{"formula": "MoCl* dissociation to Mo* and Cl* on the Mo(110) surface", "xc": "harmonic transition-state theory on optB88-vdW//rev-vdW-DF2", "remark": "the same calculation in rev-vdW-DF2 missed its lab check on barriers", "decadic logarithm of the forward rate coefficient in s⁻¹ at 200 °C": 11.7, "decadic logarithm of the forward rate coefficient in s⁻¹ at 300 °C": 11.9, "decadic logarithm of the forward rate coefficient in s⁻¹ at 400 °C": 12.0, "common logarithm of the rate constant of the back reaction in s⁻¹ per site, at 300 °C and unit coverages": 9.6}
{"formula": "SiH2Cl2 over chlorinated rutile TiO2(110) bearing Cl at 2.6 nm⁻² in terminal and 2.6 nm⁻² in bridging sites", "case": "intact molecule, surface coverage 0.87 nm^-2", "xc": "RPBE-D3//r2SCAN+rVV10", "remark": "not checked against measurements; depends on the slab's thickness; at best metastable, as a reacted form is lower in r2SCAN+rVV10", "E_slab+ads − E_slab − E_ads,free [eV]": -0.56}
{"formula": "tetragonal (P42/nmc) ZrO2 with N on 3.12% of the anion sites and compensating vacancies on 1.56% of the O sites", "case": "stress-free, Zr32O61N2 cell", "xc": "r2SCAN+rVV10", "remark": "this method missed its lab check", "relative energy (polar Pca2_1 phase = 0) [meV per formula unit]": 10.6}
{"formula": "the transition state of the gas-phase reaction MoOF4 + B(OH)(OSiH3)2 → Mo(OB(OSiH3)2)(OH)F4", "case": "singlet path; second reactant: a molecular model of boron's hydroxyl; surface modeled: silica", "xc": "ωB97X-V", "abs(ν_imag) [cm-1]": 1261, "sum of Hirshfeld charges on the atoms of the first reactant [e]": 0.04}
{"formula": "*AlH(CH3)2 + *TaI5 → *AlH(CH3)2I + *TaI4 on Al-terminated Al3Ta(110)", "xc": "harmonic transition-state theory on rev-vdW-DF2", "remark": "this method missed its lab check on barriers; only an estimate, as no saddle converged", "log10 of the forward reaction rate per site in s⁻¹ at unit coverages and 200 °C": 6.0, "log10 of the forward reaction rate per site in s⁻¹ at unit coverages and 300 °C": 7.1, "log10 of the forward reaction rate per site in s⁻¹ at unit coverages and 400 °C": 7.8, "common logarithm of the rate constant of the back reaction in s⁻¹ per site, at 300 °C and unit coverages": -2.8}
{"formula": "the reaction NH3* → NH2* + H* on Ru(0001) precovered with 1.3 dmbd per nm²", "case": "1.59 nm² cell, dmbd: 2,3-dimethylbutadiene", "xc": "harmonic transition-state theory on optB88-vdW//rev-vdW-DF2", "remark": "the same calculation in rev-vdW-DF2 missed its lab check on clean surfaces' barriers; any barrier to entering the layer is left out", "log10 of the reactive sticking probability at 300 °C, assuming no blocking by the layer": -3.4}
{"formula": "the gas-phase dissociative ionization e⁻ + ZnMe(SiMe3) → Zn(SiMe3) + CH3⁺ + 2 e⁻", "xc": "PBE0-D3(BJ)//ωB97X-D3(BJ)", "remark": "not checked against measurements", "thermodynamic threshold energy at 0 K [eV]": 12.84}
{"formula": "free-standing (100) slab of tetragonal (P42/nmc) Hf0.5Zr0.5O2 with 8 cation layers", "case": "layered order with alternate Hf and Zr planes, 3.6 × 3.6 × 5.2 Å reference cell for indices, 2×1 in-plane repeat, no surface passivation", "xc": "r2SCAN+rVV10", "remark": "not checked against measurements; it may have no barrier to the lower form; only metastable", "mean bond length of oxygen with 2 cation neighbours on the face of lower vacuum level E_vac [angstrom]": 2.05, "Bader charge averaged over O sites bound to 2 cations on the face of lower vacuum level [e]": -1.25, "mean bond length of oxygen with 3 cation neighbours on the face of lower vacuum level E_vac [angstrom]": 2.17, "Bader charge averaged over O sites bound to 3 cations on the face of lower vacuum level [e]": -1.31}
{"formula": "diamond cubic Si", "case": "platinum on a lattice site (Pt_Si), ground-state configuration in each charge state", "xc": "DD-r2SCAN", "P_min (q = +1, EF at VBM), lowest principal value of the elastic dipole tensor Pij (P > 0 for expansion) [eV]": -3.9, "middle eigenvalue of the elastic dipole tensor, charge state +1, EF at the valence band maximum (positive for lattice expansion) [eV]": -3.2, "largest elastic dipole eigenvalue at charge +1, Fermi energy at the valence-band maximum (positive if the lattice expands) [eV]": 4.7}
{"formula": "adsorbed Mo(C6H6)2 on CH3-terminated amorphous SiO2, with 4.1 CH3 per nm² bonded to surface Si", "case": "intact molecule, surface coverage 0.69 nm^-2", "xc": "r2SCAN+rVV10", "remark": "one small patch, and a learned potential made the glass", "adsorption-induced deformation energy of the surface [eV]": 0.02, "adsorbate strain energy (distortion/interaction analysis) [eV]": 0.00, "adsorbate-surface interaction energy E_int at the adsorbed geometry [eV]": -0.59, "E_ads,nl (nonlocal dispersion part of the adsorption energy) [eV]": -0.40}
{"formula": "monoclinic HfO2", "case": "fluorine dopant on an oxygen site complexed with an interstitial hydrogen atom (F_O–H_i), q = 0, 3-fold coordinated O site, host O–Hf bond lengths 2.04–2.14 Å", "xc": "r²SCAN", "average net Bader charge of 2 oxygen atoms at a distance of 2.9 Å from the defect centre [e]": -1.31, "Bader atomic charge at a single O site (distance to defect centre: 3.0 Å) [e]": -1.30, "Bader atomic charge at a single Hf site (distance to defect centre: 3.0 Å) [e]": 2.61, "Bader atomic charge at a single Hf site (distance to defect centre: 3.1 Å) [e]": 2.65, "Bader atomic charge at a single O site (distance to defect centre: 3.2 Å) [e]": -1.34, "Bader atomic charge at a single O site (distance to defect centre: 3.4 Å) [e]": -1.29}
{"formula": "ZnCl2 adsorbate on hydroxylated hexagonal wurtzite ZnO(10-10) with surface densities of 3.0 nm⁻² terminal OH, 3.0 nm⁻² bridging OH and 3.0 nm⁻² H2O", "case": "intact molecule, surface coverage 0.75 nm^-2", "xc": "r2SCAN+rVV10", "remark": "not checked against measurements; a bond of the surface opens", "E_slab+ads − E_slab − E_ads,free [eV]": -2.24}
{"formula": "substitutional fluorine impurity (F_O) in amorphous InGaZnO4 prepared by melt quenching at 3 K/ps", "case": "O site, original bond lengths Ga–O 1.88 Å, Zn–O 2.02 and 2.10 Å, In–O 2.29 Å", "xc": "HISS", "remark": "a learned potential made the glass; not checked against measurements; one site in one model", "reaction energy for filling the oxygen vacancy with ½F2 (charge state 0 → +1, Fermi level at the CBM, negative if favorable) [eV]": -4.85, "reaction energy for filling the oxygen vacancy with ½F2 (charge state +2 → +1, Fermi level at the CBM, negative if favorable) [eV]": -5.06}
{"formula": "CF3COOH adsorbed on amorphous Al2O3 with 7.2 OH per nm²", "case": "coverage 0.90 per nm², intact", "xc": "r2SCAN+rVV10", "remark": "one small patch, and a learned potential made the glass; the surface is metastable, as it has a lower form; at best metastable, as a reacted form is lower in r2SCAN+rVV10", "r_min(H···O), hydrogen bond O–H···O with adsorbate as H donor [angstrom]": 1.30, "largest Δd(O-H) on adsorption [angstrom]": 0.155, "largest Δd(C-O) on adsorption [angstrom]": -0.061, "largest Δd(C-F) on adsorption [angstrom]": 0.015}
{"formula": "H adatom on the Rh(111) surface with an initial H areal density of 10.2 nm⁻²", "case": "A = 1.57 nm²", "xc": "RPBE//rev-vdW-DF2", "remark": "the same calculation in rev-vdW-DF2 missed its lab check on clean surfaces; the clean surface's cell may differ in width", "shift in adsorption energy vs. the clean surface (positive if weaker) [eV]": 0.05}
{"formula": "5-layer stack of WS2 in AbA CaC AcA CaC AcA stacking", "case": "stacking listed bottom to top, anions in uppercase", "xc": "LDA", "remark": "not checked against measurements", "valence-band maximum (VBM) vs. vacuum above the slab [eV]": -5.289, "CBM vs. vacuum (top surface) [eV]": -4.355}
{"formula": "Ge–O bond cleavage in Ge(OH)3-OGe(OH)3 (GeO2 cluster model) by HF2⁻ and NH4⁺ in aqueous solution", "case": "extra explicit H2O: 3, etchant: 1 mol/L, preassociated, mechanism: associative", "xc": "PBE0-D3(BJ)/SMD//B3LYP-D4", "remark": "this method missed its lab check; in ωB97M-V/SMD it lies below a neighboring minimum, so is no barrier from that side", "relative free energy of the second transition structure (H transfer) at 25 °C, with the sum of the isolated reactants set to zero [kJ/mol]": 4.1}
{"formula": "bare Ge(100), with buckled dimers (p(2×2))", "case": "reaction AsH3 → AsH2* + H*, 1.28 nm² cell, gas at 10 Pa", "xc": "transition-state theory on r2SCAN+rVV10", "remark": "this method missed its lab check on sticking probabilities; a lower path may exist", "kB T² d ln k/dT for the reaction from the adsorbed state at 250 °C [eV]": 0.32, "log10 A (s⁻¹), reaction from the adsorbed state, 250 °C": 12.3, "log10 k_fwd (k_fwd in s⁻¹, adsorbed reactant) at 250 °C": 9.3, "lg(k_rev/s⁻¹), T = 250 °C": 2.0, "log10 of the site-normalised forward rate (s⁻¹) at 250 °C, reverse step neglected": 4.3}
{"formula": "dissociation of adsorbed Ni(CO) into Ni* and CO* on Ni(111)", "xc": "r2SCAN+rVV10//rev-vdW-DF2", "remark": "the same calculation in rev-vdW-DF2 missed its lab check; the saddle has no imaginary mode on a rigid slab", "activation energy from the adsorbed reactant [eV]": 0.16}
{"formula": "SiHF2 on the Ni/Si-terminated (111) surface of NiSi", "xc": "r2SCAN+rVV10//rev-vdW-DF2", "remark": "the same calculation in rev-vdW-DF2 missed its lab check", "formation energy referenced to gas-phase HF, SiH4 and H2 [eV]": -3.52}
{"formula": "gaseous Zr(OtBu)4⁻", "case": "doublet, anion of: tetrakis(tert-butoxo)zirconium", "xc": "ωB97X-D3(BJ)", "remark": "the ion is at best metastable", "zero-point vibrational energy (ZPVE) [eV]": 13.644}
{"formula": "gas-phase reaction SiBr2 → SiBr + Br", "xc": "r2SCAN-D4//PBE0-D3(BJ)", "bond dissociation enthalpy, ΔH_298 [kJ/mol]": 361.6}
{"formula": "OSG network (SiCOH) of composition Si27C18O45H54 with 1.5 silicon atoms per CH3 group", "case": "reaction Si-CH3 + CH3OH → Si-OCH3 + CH4 of one molecule with one Si-CH3 bond, saddle-point configuration for a single 1.83 Å bond chosen for a low saddle-point energy, nearest neighbours 3 O and 1 C for the attacked Si, 3 H and 1 Si for the leaving C, angles to the bond at the latter 111°, 111° and 111°", "xc": "r2SCAN+rVV10", "remark": "the glass is a bond-switching model", "QTAIM charge of the attacked Si center [e]": 3.20, "net atomic charge of the leaving C from Bader analysis [e]": -0.61, "net Bader charge on the reacting molecule's O [e]": -1.31, "net Bader charge on the transferring H [e]": 0.54}
{"formula": "gas-phase reaction Ir(EtCp)(cod) → Ir(EtCp) + cod", "case": "cod: 1,5-cyclooctadiene", "xc": "a collision-limit estimate on PBE0-D3(BJ)", "remark": "not checked against measurements", "log10 of the upper-bound first-order rate constant (s⁻¹) in the high-pressure limit at 200 °C": -33.0, "log10 of the upper-bound first-order rate constant (s⁻¹) in the high-pressure limit at 300 °C": -23.3, "log10 of the upper-bound first-order rate constant (s⁻¹) in the high-pressure limit at 400 °C": -16.6}